{"compound": "BaZn3Al4", "space_group": "P4/mmm", "method": "r2SCAN", "density of electronic states g(E) within roughly 0.2 eV on either side of the Fermi level [states/eV per atom]": 0.317}
{"compound": "monoclinic ScIn₄GaN₆", "space_group": "C2/m", "method": "r2SCAN", "atomic volume [Å^3/atom]": 11.9}
{"compound": "orthorhombic Ca₂Cd₂AsS₂Cl", "space_group": "Imm2", "method": "r2SCANh", "computed E_g (direct) [eV]": 1.405}
{"compound": "orthorhombic Ga₂Al₃Sb₃As₂", "space_group": "Imm2", "method": "PBEsol", "remark": "without LO-TO splitting", "highest phonon wavenumber at q = 0 (without LO–TO splitting) [1/cm]": 338}
{"compound": "tetragonal ordered SrSe₀.₅S₀.₅", "space_group": "P4/mmm", "method": "PBEsol", "atomic volume [Å^3/atom]": 28.3}
{"compound": "rhombohedral RbBrF₂", "space_group": "R3̄m", "method": "LDA (VWN)", "CBM effective mass [m_e]": 1.05}
{"compound": "tetragonal Nb₁₀FeRe", "space_group": "I4/mmm", "method": "r2SCAN+rVV10", "density of electronic states g(E) within roughly 0.4 eV on either side of the Fermi level [states/eV per atom]": 0.934, "spin polarization near the Fermi level [%]": -0.06, "largest single-site spin moment (m_max) [Bohr magnetons]": 2.143}
{"compound": "tetragonal AgNbO₃", "space_group": "P4mm", "measured": "AgNbO3 (perovskite type): density = 6.782 g/cm³ (X-ray cell volume)", "method": "HSE06", "theoretical density [g cm⁻³]": 6.621, "mean distance to the closest neighbouring atom [Å]": 2.056, "cell parameter a [Å]": 3.922, "length of lattice vector c [Å]": 4.057, "mean distance between the silver site and the 8 closest atoms [Å]": 2.728}
{"compound": "Al6GaP3As4", "space_group": "R3m", "method": "PBEsol", "lowest optical-branch frequency at the BZ center (negative for an imaginary mode) [1/cm]": 42.09}
{"compound": "MgZrZn2", "space_group": "P4/mmm", "method": "r2SCAN", "lowest optical-branch frequency at the BZ center (negative for an imaginary mode) [1/cm]": 129.8}
{"compound": "rhombohedral ordered Hg₀.₄Zn₀.₆S", "space_group": "R3m", "method": "r2SCAN+rVV10", "computed bandgap [eV]": 0.66}
{"compound": "tetragonal Ga₆P₂As₃Sb", "space_group": "P4̄m2", "method": "LDA", "lowest optical-branch frequency at the BZ center (negative for an imaginary mode) [1/cm]": 41.66}
{"compound": "rhombohedral ZnZrO₃", "space_group": "R3̄", "method": "r2SCAN", "CBM effective mass [m_e]": 1.98}
{"compound": "InGa3P2As2", "space_group": "P3m1", "method": "PET-OMat-S (machine-learned potential)", "atomic volume [Å^3/atom]": 23.7}
{"compound": "rhombohedral CdAlF₆", "space_group": "R3̄", "method": "HSE06", "computed bandgap [eV]": 0.00}
{"compound": "rhombohedral B₇NSb₆", "space_group": "R3", "method": "PET-OMat-S+D3(BJ) (machine-learned potential)", "atomic volume [Å^3/atom]": 15.6}
{"compound": "orthorhombic WCu₄Al", "space_group": "Cmmm", "method": "PBEsol", "lowest optical-branch frequency at the BZ center (negative for an imaginary mode) [1/cm]": 131.1, "electron-phonon coupling constant λ": 0.499, "mean free path l_e of conduction electrons at 300 K [nm]": 5.239}
{"compound": "orthorhombic BAl₃P₃Sb", "space_group": "Amm2", "method": "vdW-DF-cx", "E_form [eV per atom]": -0.30}
{"compound": "triclinic GeC₂N₂S₂", "space_group": "P1̄", "method": "DD-r2SCANH+SOC", "computed E_g (direct) [eV]": 3.598}
{"compound": "orthorhombic In₂VAsO₈", "space_group": "Amm2", "method": "HSE06", "computed bandgap [eV]": 4.10}
{"compound": "hexagonal LiSrBi", "space_group": "P6₃/mmc", "method": "PBEsol", "extinction coefficient κ (λ = 193 nm)": 1.745}
{"compound": "tetragonal LaOsSi₃", "space_group": "I4mm", "method": "PBEsol", "atomic volume [Å^3/atom]": 17.9}
{"compound": "monoclinic CaC₂N₂Se₂", "space_group": "C2/c", "system": "ε_[010] = +2.4%, uniaxial", "method": "optPBE-vdW", "atomic volume [Å^3/atom]": 19.4}
{"compound": "MgZnO2", "space_group": "P-4m2", "system": "at 20 GPa", "method": "PET-OMat-S (machine-learned potential)", "atomic volume [Å^3/atom]": 10.0}
{"compound": "trigonal VInSbF₆", "space_group": "P3", "method": "MACE-MPA-0 (machine-learned potential)", "atomic volume [Å^3/atom]": 20.3}
{"compound": "monoclinic K₄PdPtS₄", "space_group": "Cm", "method": "revPBE0", "aggregate shear-wave velocity V_S [km s⁻¹]": 1.937, "Debye temperature derived from elastic moduli [K]": 218.3}
{"compound": "monoclinic FrRb₂I₂Br", "space_group": "Cm", "method": "r2SCAN", "computed bandgap [eV]": 4.22}
{"compound": "Y2Si3", "space_group": "Fdd2", "system": "on the lattice of Sc2Si3", "method": "HSE06", "density of electronic states g(E) within roughly 0.2 eV on either side of the Fermi level [states/eV per atom]": 0.278}
{"compound": "trigonal ordered Sn₀.₁₂₅Si₀.₃₇₅Ge₀.₅", "space_group": "P3m1", "method": "PBEsol", "lowest optical-branch frequency at the BZ center (negative for an imaginary mode) [1/cm]": 44.10}
{"compound": "tetragonal Ni₂AuGa", "space_group": "P4/mmm", "method": "HISS", "atomic volume [Å^3/atom]": 12.8}
{"compound": "rhombohedral Sc₃Pb₂", "space_group": "R3̄m", "method": "LDA", "density of electronic states g(E) within roughly 0.2 eV on either side of the Fermi level [states/eV per atom]": 1.268}
{"compound": "monoclinic KRbAl₂Te₄", "space_group": "P2/m", "method": "TASK", "hole effective mass m_h* harmonically averaged over directions [m_e]": 1.190}